Computed values

LiOsO4 (C2/m), compare: mixture by BEEF-vdW (remark: relaxed again to a volume 10% larger than its try's) -> DFT formation energy E_form (BEEF-vdW) -1.243 eV/atom, BEEF-vdW ensemble spread in E_form 0.223 eV/atom, uncertainty in the energy above the competing-phase mixture 25 meV/atom, ensemble probability of stability against decomposition into its competing phases 0.0 %
cubic Sr2Sn intermetallic (No. 225), compare: structure by BEEF-vdW -> DFT formation energy E_form (BEEF-vdW) -0.588 eV/atom, BEEF-vdW ensemble spread in E_form 0.150 eV/atom, standard deviation σ of ΔE vs. the lower-energy crystal structure in the trial report 37 meV/atom, fraction of the ensemble placing it below the lower-energy structure in its trial report 19 %
tetragonal Li3NiOF3 (No. 123), compare: mixture by BEEF-vdW -> DFT formation energy E_form (BEEF-vdW) -2.408 eV/atom, BEEF-vdW ensemble spread in E_form 0.235 eV/atom, uncertainty in the energy above the competing-phase mixture 8 meV/atom, ensemble probability of stability against decomposition into its competing phases 0.0 %
CaCuBi (P63/mmc), compare: mixture by BEEF-vdW -> DFT formation energy E_form (BEEF-vdW) -0.470 eV/atom, BEEF-vdW ensemble spread in E_form 0.145 eV/atom, formation energy from competing phases (BEEF-vdW) 30 meV/atom, uncertainty in the energy above the competing-phase mixture 54 meV/atom, ensemble probability of stability against decomposition into its competing phases 28 %
LiScZr2O6 (Pmn21), compare: mixture by BEEF-vdW -> DFT formation energy E_form (BEEF-vdW) -3.268 eV/atom, BEEF-vdW ensemble spread in E_form 0.297 eV/atom, uncertainty in the energy above the competing-phase mixture 24 meV/atom, ensemble probability of stability against decomposition into its competing phases 32 %
tetragonal Be2SiON2 (No. 119), compare: mixture by BEEF-vdW -> DFT formation energy E_form (BEEF-vdW) -1.667 eV/atom, BEEF-vdW ensemble spread in E_form 0.240 eV/atom, uncertainty in the energy above the competing-phase mixture 3 meV/atom, ensemble probability of stability against decomposition into its competing phases 0.0 %
tetragonal Li3FeSe2I2 (No. 115), compare: mixture by BEEF-vdW -> DFT formation energy E_form (BEEF-vdW) -0.918 eV/atom, BEEF-vdW ensemble spread in E_form 0.104 eV/atom, uncertainty in the energy above the competing-phase mixture 60 meV/atom, ensemble probability of stability against decomposition into its competing phases 38 %
cubic Ru2ZrIn intermetallic (No. 225), compare: mixture by BEEF-vdW -> DFT formation energy E_form (BEEF-vdW) -0.378 eV/atom, BEEF-vdW ensemble spread in E_form 0.068 eV/atom, uncertainty in the energy above the competing-phase mixture 23 meV/atom, ensemble probability of stability against decomposition into its competing phases 13 %